When a neutral germanium vacancy in a sheet of Ge1 S1 (calculated in a cell of 32 atoms) is calculated with HISS (remark: doubtful), the VBM depth below vacuum is 6.52 eV.
When a neutral O vacancy (next to 1 Mn and 2 Pt) in a sheet of MnPt3O8 (36-atom cell) is calculated with DFT (r2SCAN) (remark: not the ground state), the VBM depth below vacuum is 7.40 eV.